DFT results

the reaction Al(CH3)2* + CuCl* → Al(CH3)2Cl* + Cu* on Cu(111)
functional: harmonic transition-state theory on RPBE//rev-vdW-DF2
remark: the path may rise further; only an estimate, as no saddle converged
log10 kb (s⁻¹ per site, unit coverages) at 300 °C: 12.5

HCOOH* → CHOH* + O* on Rh(111) precovered with 3.0 CH2CHCH2/nm², in-plane cell area 1.01 nm²
functional: harmonic transition-state theory on RPBE//rev-vdW-DF2
log10 kb (s⁻¹ per site, unit coverages) at 300 °C: 6.9
log10 of the probability of reaction per impinging gas molecule at 300 °C, provided the layer does not block it: -18.5

reaction Al(C2H5)2(hfac)* → Al(C2H5)2* + hfac* on Al-terminated θ-CuAl2(001), hfac: hexafluoroacetylacetonate
functional: harmonic transition-state theory on r2SCAN+rVV10//rev-vdW-DF2
remark: the same calculation in rev-vdW-DF2 missed its lab check on barriers; the surface itself rearranges; the barrier may be too low, as DFT didn't follow the whole path; DFT didn't follow the whole path
log10 kb (s⁻¹ per site, unit coverages) at 300 °C: 4.3

bond scission of adsorbed AlH3Br that gives AlH2Br* and H* on molybdenum (110)
functional: harmonic transition-state theory on optB88-vdW//rev-vdW-DF2
remark: the same calculation in rev-vdW-DF2 missed its lab check on barriers
log10 kb (s⁻¹ per site, unit coverages) at 300 °C: 11.2

the reaction hfac* + N2H4* → Hhfac* + NH2NH* on Ir(111), Hhfac: hexafluoroacetylacetone (enol), hfac: hexafluoroacetylacetonate
functional: harmonic transition-state theory on r2SCAN+rVV10//rev-vdW-DF2
remark: the same calculation in rev-vdW-DF2 missed its lab check on barriers
log10 kb (s⁻¹ per site, unit coverages) at 300 °C: 10.7

the reaction CHNH* → CH* + NH* on Si-terminated PtSi(011) (axes b < a < c)
functional: harmonic transition-state theory on r2SCAN+rVV10//rev-vdW-DF2
remark: the same calculation in rev-vdW-DF2 missed its lab check on barriers; the surface itself rearranges
log10 kb (s⁻¹ per site, unit coverages) at 300 °C: 0.1

reaction CCHC* → CHC* + C* on Ru(0001) precovered with 3.9 CN per nm², in-plane cell area 1.02 nm²
functional: harmonic transition-state theory on rev-vdW-DF2
remark: this method missed its lab check on clean surfaces' barriers
log10 kb (s⁻¹ per site, unit coverages) at 300 °C: 5.3

scission of surface-bound Ti(NH2)(HI)I3 into surface-bound Ti(NH2)I3 and HI on the N/Ti termination of TiN(100)
functional: harmonic transition-state theory on r2SCAN+rVV10//rev-vdW-DF2
remark: the same calculation in rev-vdW-DF2 missed its lab check on barriers; the path may rise further; only an estimate, as no saddle converged
log10 kb (s⁻¹ per site, unit coverages) at 300 °C: 1.5

reaction of adsorbed Al(CH3)2 with adsorbed WF6 to form adsorbed Al(CH3)2F and WF5 on W(110)
functional: harmonic transition-state theory on rev-vdW-DF2
remark: this method missed its lab check on barriers; a bond is so stretched that an adsorbate may be little more than its pieces; only an estimate, as no saddle converged
log10 kb (s⁻¹ per site, unit coverages) at 300 °C: -8.1

elementary step CH2CHCH2* → CH2CHCH* + H* on CoSi(100) (Co/Si termination, Si precoverage 13.7 nm⁻²), in-plane cell area 1.17 nm²
functional: harmonic transition-state theory on rev-vdW-DF2
remark: this method missed its lab check on clean surfaces' barriers; the surface itself rearranges; the barrier may be far too high, as the path may not begin at the reactant's lowest pose
log10 kb (s⁻¹ per site, unit coverages) at 300 °C: -1.9

AlFI* dissociation to AlF* + I* on the CoAl(110) surface exposing both Al and Co
functional: harmonic transition-state theory on r2SCAN+rVV10//rev-vdW-DF2
remark: the same calculation in rev-vdW-DF2 missed its lab check on barriers; the slab's lower magnetic state isn't used
log10 kb (s⁻¹ per site, unit coverages) at 300 °C: 9.2

SiCl4(a) → SiCl3(a) + Cl(a) on Si-terminated t-MoSi2(112) predosed to a coverage of 7.3 N atoms/nm², in-plane cell area 1.24 nm²
functional: harmonic transition-state theory on r2SCAN+rVV10//rev-vdW-DF2
remark: the same calculation in rev-vdW-DF2 missed its lab check on clean surfaces' barriers; the surface itself rearranges; the layer rearranges into a lower form than its reference; the layer has a lower arrangement that the search missed; may include a further rebuilding of the surface
log10 kb (s⁻¹ per site, unit coverages) at 300 °C: -3.4

the reaction Ti(CH3)Cl3* + SiH3* → Ti(CH3)Cl2* + SiH3Cl* on Si-terminated C54-TiSi2(111)
functional: harmonic transition-state theory on r2SCAN+rVV10//rev-vdW-DF2
remark: the same calculation in rev-vdW-DF2 missed its lab check on barriers; a pose that displaces a surface atom is lower; a pose with a barely broken bond is lower
log10 kb (s⁻¹ per site, unit coverages) at 300 °C: 8.4

reaction Al(C2H5)3* + TiCpCl3* → Al(C2H5)3Cl* + TiCpCl2* on Al-terminated Al3Ti(110)
functional: harmonic transition-state theory on optB88-vdW//rev-vdW-DF2
remark: the same calculation in rev-vdW-DF2 missed its lab check on barriers; no saddle was found on the path; a reactant or product has no intact minimum
log10 kb (s⁻¹ per site, unit coverages) at 300 °C: 4.2

Nb(CH3)3Cl2(ads) → Nb(CH3)2Cl2(ads) + CH3(ads) on NbSi2(10-12) with Si termination
functional: harmonic transition-state theory on rev-vdW-DF2
remark: this method missed its lab check on barriers; the surface itself rearranges
log10 kb (s⁻¹ per site, unit coverages) at 300 °C: -2.7

H abstraction from adsorbed AlH3(N(CH3)3), giving AlH2(N(CH3)3)* + H*, on Co(0001)
functional: harmonic transition-state theory on RPBE//rev-vdW-DF2
remark: it probably has a faster way to split
log10 kb (s⁻¹ per site, unit coverages) at 300 °C: 11.9
log10 of the reactive sticking probability at 300 °C: 0.0